{"formula": "Ca2Sb2O7", "sg": "Imma", "xc": "HSE", "net magnetic moment [μB per atom]": 0.00}
{"formula": "Na2Y2Hg3", "sg": "R-3m", "xc": "r2SCAN+rVV10", "net magnetic moment [μB per atom]": 0.00}